Calculated properties

r²SCAN+rVV10 run on monoclinic As3 In4 Sb1(001) surface [P2_1/m] finished: E_surf = 0.45 J/m²
r2SCAN meta-GGA run on hexagonal Rh1 Sc1 Te1(10-10) surface [P6_3mc] finished: E_surf = 0.85 J/m²
r2SCAN meta-GGA run on Cs2Sc3O2N2 [P21/m], (001) surface finished: E_surf = 0.04 J/m²
r2SCAN meta-GGA run on LuCuI4 [Pc], (021) surface finished: E_surf = 0.08 J/m²
r2SCAN meta-GGA run on hexagonal As7 Nb6(0001) surface [P-6m2] finished: E_surf = 0.89 J/m²
r2SCAN meta-GGA run on cubic Li1 O8 Ti4 Zn1(310) surface [F-43m] finished: E_surf = 1.13 J/m²
r2SCAN meta-GGA run on Zr5CN4 [I4/m], (310) surface finished: E_surf = 1.63 J/m²
r2SCAN meta-GGA run on orthorhombic N2 Th1 Ti1(012) surface [Pnma] finished: E_surf = 1.81 J/m²
r2SCAN meta-GGA run on tetragonal F5 K1 Na1 O1 Sb1(101) surface [P42_12] finished: E_surf = 0.24 J/m²
r2SCAN meta-GGA run on 8H-zinc sulfide(11-21) surface finished: E_surf = 0.64 J/m²
GGA-PBEsol run on orthorhombic Hf1 In1(010) surface [Cmcm] finished: E_surf = 1.16 J/m²
r2SCAN meta-GGA run on Cs12Pd5C10 [R-3], (11-20) surface finished: E_surf = 0.10 J/m²
r2SCAN meta-GGA run on monoclinic Ag4 Gd1 Ir3 O32 S8(111) surface [C2/m] (remark: perhaps lowered by a distortion) finished: E_surf = 0.61 J/m²
r2SCAN meta-GGA run on hexagonal Ba1 O3 Re1(11-26) surface [P6_3/mmc] finished: E_surf = 1.31 J/m²
r2SCAN meta-GGA run on Na4Al3HSi3O12 [P-43n], (110) surface (remark: may be polar) finished: E_surf = 1.25 J/m²
r2SCAN meta-GGA run on tetragonal Ba1 Ca1 Li1 Nb1 O5(201) surface [P4/nmm] finished: E_surf = 0.68 J/m²
r2SCAN meta-GGA run on Ni2SeS [R3m], (10-11) surface finished: E_surf = 0.58 J/m²
r2SCAN meta-GGA run on NbAs2 [C2/m], (10-1) surface finished: E_surf = 1.06 J/m²
r2SCAN meta-GGA run on cubic La1 Ni1 Si1(201) surface [P2_13], spin-restricted finished: E_surf = 1.20 J/m²
r²SCAN+rVV10 run on IrOsSbTeSeS [P21], (100) surface finished: E_surf = 1.39 J/m²
r2SCAN meta-GGA run on tetragonal Ge2 Ir2 Ru1 Ti2(103) surface [I-42d] (remark: may be polar) finished: E_surf = 2.26 J/m²
r²SCAN+rVV10 run on triclinic C14 Cs3(001) surface [P-1], alternative termination finished: E_surf = 0.18 J/m²
r2SCAN meta-GGA run on rhombohedral Co2 Na1 O4(0001) surface [R-3m] finished: E_surf = 0.62 J/m²
r2SCAN meta-GGA run on CsCl-type HfPd(111) surface finished: E_surf = 1.76 J/m²
r2SCAN meta-GGA run on orthorhombic NaO2 (sodium superoxide) [Pnnm], (010) surface finished: E_surf = 0.35 J/m²
r2SCAN meta-GGA run on Pt2CuB [Immm], (100) surface finished: E_surf = 1.55 J/m²
r2SCAN meta-GGA run on hexagonal V1 Zn4 Zr1(20-23) surface [P6_3mc] finished: E_surf = 1.84 J/m²
r2SCAN meta-GGA run on orthorhombic Mo2 Si6 V1(101) surface [Immm] finished: E_surf = 2.29 J/m²
r2SCAN meta-GGA run on tetragonal As2 Be1 Si1(101) surface [P-4m2] (remark: may be polar) finished: E_surf = 1.23 J/m²
r2SCAN meta-GGA run on Sc4SeS5 [C2/m], (201) surface finished: E_surf = 0.49 J/m²
r²SCAN+rVV10 run on trigonal Mg2 Sb2 Sr6 Te5(01-15) surface [P-3m1] finished: E_surf = 0.62 J/m²
r2SCAN meta-GGA run on KGdN2H2 [R-3m], (10-14) surface finished: E_surf = 0.23 J/m²